{"formula": "amorphous oxide with a metal composition of In:Ga:Zn = 3:1:2", "case": "O atom (bonded to 3 In and 1 Zn; 3.50 Å from the defect) at interstitial H (charge -1; as H on metal; nearest metals In at 1.8 Å, Zn at 1.8 Å, In at 2.8 Å, Zn at 2.8 Å and Zn at 3.0 Å)", "xc": "LAK on r2SCAN geometries", "remark": "such values missed their lab check; a learned potential made the glass; usually not the lowest form at this charge; includes a lasting rearrangement of the glass", "quadrupole coupling C_Q of ¹⁷O [MHz]": 1.32}
{"formula": "amorphous oxide with a metal composition of In:Ga:Zn = 4:1:1", "case": "O atom (bonded to 3 In and 1 Zn at 2.02 to 2.32 Å), defect-free, quenched sample 2", "xc": "r2SCAN with semicore states", "remark": "such values missed their lab check; a learned potential made the glass; the sign means little, as η is near 1", "quadrupole coupling C_Q of ¹⁷O [MHz]": 3.03}
{"formula": "amorphous oxide with a metal composition of In:Ga:Zn = 3:2:1", "case": "O atom (bonded to 3 In and 1 Ga; 3.09 Å from the defect) at an O vacancy (charge 0; the missing O was bonded to 2 In and 2 Ga; nearest metals In at 1.9 Å, Ga at 2.2 Å, In at 2.3 Å, Ga at 2.4 Å and In at 2.9 Å)", "xc": "HSE06 on r2SCAN geometries", "remark": "such values missed their lab check; a learned potential made the glass", "quadrupole coupling C_Q of ¹⁷O [MHz]": 2.35}
{"formula": "low-density non-crystalline InGaZnO4 (mass density 4.75 g/cm³)", "case": "O atom (bonded to 3 In; 3.05 Å from the defect) at an O vacancy holding one H (charge +1; as H on metal; the missing O was bonded to 3 In; nearest metals In at 2.0 Å, In at 2.2 Å, In at 2.3 Å, Ga at 3.2 Å and Zn at 3.6 Å)", "xc": "r²SCAN", "remark": "such values missed their lab check; a learned potential made the glass", "quadrupole coupling C_Q of ¹⁷O [MHz]": 5.80, "field-gradient asymmetry η": 0.08}
{"formula": "amorphous oxide with a metal composition of In:Ga:Zn = 1:4:1", "case": "O atom (bonded to 2 In and 2 Ga; 3.42 Å from the defect) at an O vacancy (charge +2; the missing O was bonded to 1 In and 2 Ga; nearest metals In at 2.2 Å, Ga at 2.7 Å, Ga at 2.8 Å, In at 3.3 Å and Ga at 3.5 Å)", "xc": "LAK on r2SCAN geometries", "remark": "such values missed their lab check; a learned potential made the glass", "quadrupole coupling C_Q of ¹⁷O [MHz]": 1.49}
{"formula": "amorphous oxide with a metal composition of In:Ga:Zn = 2:3:1", "case": "O atom (bonded to 2 In and 1 Ga; 2.55 Å from the defect) at an O vacancy holding one H (charge -1; as H on metal; the missing O was bonded to 1 In and 2 Ga; nearest metals Ga at 2.0 Å, In at 2.1 Å, Ga at 2.2 Å, Ga at 2.6 Å and Ga at 3.4 Å)", "xc": "HSE06 on r2SCAN geometries", "remark": "such values missed their lab check; a learned potential made the glass; it may ionize in a larger cell; metals trap two of the electrons, and in HSE06 such forms are almost never as stable as charge +1", "quadrupole coupling C_Q of ¹⁷O [MHz]": 5.23}
{"formula": "amorphous oxide with a metal composition of In:Ga:Zn = 4:2:3", "case": "O atom (bonded to 2 In and 1 Zn at 1.89 to 2.05 Å) (the lower in coupling of 2 such), defect-free, quenched sample 3", "xc": "r2SCAN with semicore states", "remark": "such values missed their lab check; a learned potential made the glass", "quadrupole coupling C_Q of ¹⁷O [MHz]": -5.26}
{"formula": "amorphous Ga-Zn oxide (Ga:Zn = 5:1)", "case": "O atom (bonded to 2 Ga and 2 Zn; 3.67 Å from the defect) at interstitial H (charge -1; as a hydroxyl; nearest metals Ga at 2.4 Å, Ga at 2.6 Å, Ga at 2.6 Å, Ga at 2.8 Å and Zn at 2.8 Å)", "xc": "LAK on r2SCAN geometries", "remark": "such values missed their lab check; a learned potential made the glass; it may ionize in a larger cell; metals trap two of the electrons, and in HSE06 such forms are almost never as stable as charge +1; includes a lasting rearrangement of the glass", "quadrupole coupling C_Q of ¹⁷O [MHz]": 2.79}
{"formula": "amorphous In-Ga-Zn oxide (In:Ga:Zn = 5:1:6)", "case": "O atom (bonded to 2 In and 2 Zn at 2.06 to 2.28 Å), defect-free, quenched sample 3", "xc": "LAK on r2SCAN geometries", "remark": "such values missed their lab check; a learned potential made the glass", "quadrupole coupling C_Q of ¹⁷O [MHz]": -2.42}
{"formula": "amorphous oxide with a metal composition of In:Ga:Zn = 5:1:3", "case": "O atom (bonded to 3 In at 2.05 to 2.19 Å), defect-free, quenched sample 3", "xc": "r2SCAN with semicore states", "remark": "such values missed their lab check; a learned potential made the glass", "quadrupole coupling C_Q of ¹⁷O [MHz]": 6.10}
{"formula": "am-In2O3", "case": "O atom (bonded to 4 In; 2.69 Å from the defect) at an O vacancy holding two H (charge 0; as two H on metals; the missing O was bonded to 4 In; nearest metals In at 1.8 Å, In at 2.4 Å, In at 2.5 Å, In at 3.1 Å and In at 3.7 Å)", "xc": "r²SCAN", "remark": "such values missed their lab check; a learned potential made the glass", "quadrupole coupling C_Q of ¹⁷O [MHz]": -1.49, "field-gradient asymmetry η": 0.58}
{"formula": "amorphous In-Ga-Zn oxide (In:Ga:Zn = 2:2:1)", "case": "O atom (bonded to 2 In and 1 Ga; 3.59 Å from the defect) at interstitial H (charge +1; as a hydroxyl; nearest metals Ga at 2.3 Å, Ga at 2.3 Å, Zn at 2.4 Å, Zn at 2.5 Å and In at 2.6 Å)", "xc": "LAK on r2SCAN geometries", "remark": "such values missed their lab check; a learned potential made the glass; includes a lasting rearrangement of the glass", "quadrupole coupling C_Q of ¹⁷O [MHz]": 4.47}
{"formula": "amorphous oxide with a metal composition of In:Ga:Zn = 2:1:1", "case": "O atom (bonded to 2 In and 1 Ga at 1.86 to 2.13 Å), defect-free, quenched sample 5", "xc": "HSE06 on r2SCAN geometries", "remark": "such values missed their lab check; a learned potential made the glass", "quadrupole coupling C_Q of ¹⁷O [MHz]": 5.45}
{"formula": "amorphous oxide with a metal composition of In:Ga:Zn = 1:1:4", "case": "O atom (bonded to 1 In and 3 Zn; 3.14 Å from the defect) at interstitial H (charge +1; as a hydroxyl; nearest metals Zn at 2.4 Å, Ga at 2.5 Å, Zn at 2.7 Å, Zn at 2.7 Å and Zn at 2.7 Å)", "xc": "HSE06 on r2SCAN geometries", "remark": "such values missed their lab check; a learned potential made the glass; includes a lasting rearrangement of the glass", "quadrupole coupling C_Q of ¹⁷O [MHz]": 2.02}
{"formula": "amorphous GaZnO_x (Ga/Zn = 2/1)", "case": "O atom (bonded to 1 Ga and 3 Zn at 1.80 to 2.14 Å), defect-free, quenched sample 2", "xc": "LAK on r2SCAN geometries", "remark": "such values missed their lab check; a learned potential made the glass", "quadrupole coupling C_Q of ¹⁷O [MHz]": -4.19}
{"formula": "amorphous In-Ga-Zn oxide (In:Ga:Zn = 1:3:6)", "case": "O atom (bonded to 1 Ga and 3 Zn; 3.39 Å from the defect) at interstitial H (charge +1; as a hydroxyl; nearest metals Zn at 2.2 Å, Zn at 2.4 Å, Zn at 2.4 Å, Ga at 2.6 Å and Zn at 2.8 Å)", "xc": "LAK on r2SCAN geometries", "remark": "such values missed their lab check; a learned potential made the glass; includes a lasting rearrangement of the glass", "quadrupole coupling C_Q of ¹⁷O [MHz]": -2.80}
{"formula": "amorphous InZnO_x (In/Zn = 1/2)", "case": "O atom (bonded to 3 In and 1 Zn at 1.99 to 2.35 Å), defect-free, quenched sample 2", "xc": "r2SCAN with semicore states", "remark": "such values missed their lab check; a learned potential made the glass", "quadrupole coupling C_Q of ¹⁷O [MHz]": 2.16}
{"formula": "amorphous oxide with a metal composition of In:Ga:Zn = 2:1:3", "case": "O atom (bonded to 2 In and 2 Zn; 3.20 Å from the defect) at interstitial H (charge -1; as H on metal; nearest metals Zn at 1.6 Å, Zn at 1.9 Å, Zn at 2.8 Å, Zn at 3.0 Å and In at 3.1 Å)", "xc": "LAK on r2SCAN geometries", "remark": "such values missed their lab check; a learned potential made the glass; the structure isn't a minimum in HSE06; usually not the lowest form at this charge", "quadrupole coupling C_Q of ¹⁷O [MHz]": -2.27}
{"formula": "amorphous In-Ga oxide (In:Ga = 1:2)", "case": "O atom (bonded to 1 In and 3 Ga; to 1 In and 2 Ga without the defect; 3.09 Å from the defect) at an O vacancy (charge 0; the missing O was bonded to 2 In and 2 Ga; nearest metals Ga at 1.8 Å, In at 1.8 Å, Ga at 2.2 Å, In at 2.8 Å and Ga at 3.5 Å)", "xc": "HSE06 on r2SCAN geometries", "remark": "such values missed their lab check; a learned potential made the glass; includes a lasting rearrangement of the glass; the sign means little, as η is near 1", "quadrupole coupling C_Q of ¹⁷O [MHz]": 2.81}
{"formula": "amorphous oxide with a metal composition of In:Ga:Zn = 1:3:2", "case": "O atom (bonded to 2 Ga and 1 Zn at 1.85 to 1.92 Å) (the highest in coupling of 3 such), defect-free, quenched sample 7", "xc": "r²SCAN", "remark": "such values missed their lab check; a learned potential made the glass", "quadrupole coupling C_Q of ¹⁷O [MHz]": 5.75, "field-gradient asymmetry η": 0.22}
{"formula": "amorphous In-Ga-Zn oxide (In:Ga:Zn = 1:2:1)", "case": "O atom (bonded to 2 Ga and 1 Zn; 3.22 Å from the defect) at an O vacancy (charge 0; the missing O was bonded to 1 Ga and 3 Zn; nearest metals Zn at 1.5 Å, Zn at 1.6 Å, Zn at 1.6 Å, Ga at 2.7 Å and In at 3.5 Å)", "xc": "HSE06 on r2SCAN geometries", "remark": "such values missed their lab check; a learned potential made the glass", "quadrupole coupling C_Q of ¹⁷O [MHz]": 5.51}
{"formula": "amorphous InGaO_x (In/Ga = 1/1)", "case": "O atom (bonded to 2 In and 2 Ga at 1.82 to 2.45 Å), defect-free, quenched sample 1", "xc": "r2SCAN with semicore states", "remark": "such values missed their lab check; a learned potential made the glass", "quadrupole coupling C_Q of ¹⁷O [MHz]": -2.86}
{"formula": "amorphous InGaO_x (In/Ga = 1/5)", "case": "O atom (bonded to 3 Ga; 3.52 Å from the defect) at an O vacancy holding two H (charge +2; as one H on metal and a hydroxyl; the missing O was bonded to 3 Ga; nearest metals Ga at 2.0 Å, Ga at 2.2 Å, Ga at 2.6 Å, Ga at 3.2 Å and Ga at 3.4 Å)", "xc": "HSE06 on r2SCAN geometries", "remark": "such values missed their lab check; a learned potential made the glass", "quadrupole coupling C_Q of ¹⁷O [MHz]": 5.48}
{"formula": "amorphous oxide with a metal composition of In:Ga:Zn = 10:1:1", "case": "O atom (bonded to 3 In; 3.03 Å from the defect) at an O vacancy (charge +2; the missing O was bonded to 3 In and 1 Zn; nearest metals Zn at 2.1 Å, In at 2.2 Å, In at 2.3 Å, In at 2.3 Å and Ga at 3.4 Å)", "xc": "LAK on r2SCAN geometries", "remark": "such values missed their lab check; a learned potential made the glass", "quadrupole coupling C_Q of ¹⁷O [MHz]": 5.26}
{"formula": "amorphous Ga-Zn oxide (Ga:Zn = 1:5)", "case": "O atom (of a hydroxyl; neighbours Zn at 1.98 Å (which has 4 O), Zn at 2.04 Å (4 O); H at 0.968 Å; 0.97 Å from the defect) at an O vacancy holding two H (charge +2; as one H on metal and a hydroxyl; the missing O was bonded to 2 Ga and 1 Zn; nearest metals Ga at 1.4 Å, Zn at 1.9 Å, Ga at 2.3 Å, Zn at 3.6 Å and Zn at 3.6 Å)", "xc": "LAK on r2SCAN geometries", "remark": "such values missed their lab check; a learned potential made the glass; includes a lasting rearrangement of the glass", "quadrupole coupling C_Q of ¹⁷O [MHz]": -6.44, "field-gradient asymmetry η": 0.34}
{"formula": "am-Ga2O3", "case": "O atom (bonded to 3 Ga; 2.67 Å from the defect) at an O vacancy holding one H (charge +1; as H on metal; the missing O was bonded to 3 Ga; nearest metals Ga at 1.8 Å, Ga at 1.8 Å, Ga at 2.6 Å, Ga at 3.1 Å and Ga at 3.4 Å)", "xc": "HSE06 on r2SCAN geometries", "remark": "such values missed their lab check; a learned potential made the glass", "quadrupole coupling C_Q of ¹⁷O [MHz]": 5.85}
{"formula": "amorphous InZnO_x (In/Zn = 1/3)", "case": "O atom (bonded to 1 In and 3 Zn; 3.54 Å from the defect) at an O vacancy (charge +2; the missing O was bonded to 3 In and 1 Zn; nearest metals In at 2.0 Å, In at 2.2 Å, In at 2.6 Å, Zn at 2.8 Å and Zn at 2.9 Å)", "xc": "LAK on r2SCAN geometries", "remark": "such values missed their lab check; a learned potential made the glass; includes a lasting rearrangement of the glass", "quadrupole coupling C_Q of ¹⁷O [MHz]": 2.44}
{"formula": "amorphous oxide with a metal composition of In:Ga:Zn = 3:1:1", "case": "O atom (bonded to 3 In and 1 Zn; 3.02 Å from the defect) at an O vacancy (charge 0; the missing O was bonded to 2 In and 1 Ga; nearest metals Ga at 1.6 Å, In at 1.9 Å, In at 2.6 Å, In at 3.5 Å and In at 3.7 Å)", "xc": "HSE06 on r2SCAN geometries", "remark": "such values missed their lab check; a learned potential made the glass; it may ionize in a larger cell", "quadrupole coupling C_Q of ¹⁷O [MHz]": 2.73}
{"formula": "amorphous In-Ga oxide (In:Ga = 2:1)", "case": "O atom (bonded to 3 In and 1 Ga at 2.07 to 2.23 Å), defect-free, quenched sample 2", "xc": "LAK on r2SCAN geometries", "remark": "such values missed their lab check; a learned potential made the glass", "quadrupole coupling C_Q of ¹⁷O [MHz]": -1.96}
{"formula": "amorphous In-Zn oxide (In:Zn = 1:1)", "case": "O atom (bonded to 3 In and 1 Zn; 3.18 Å from the defect) at interstitial H (charge -1; as a hydroxyl; nearest metals In at 2.3 Å, In at 2.7 Å, Zn at 2.8 Å, In at 2.8 Å and Zn at 3.0 Å)", "xc": "HSE06 on r2SCAN geometries", "remark": "such values missed their lab check; a learned potential made the glass; it may ionize in a larger cell; metals trap two of the electrons, and in HSE06 such forms are almost never as stable as charge +1; includes a lasting rearrangement of the glass", "quadrupole coupling C_Q of ¹⁷O [MHz]": 2.44}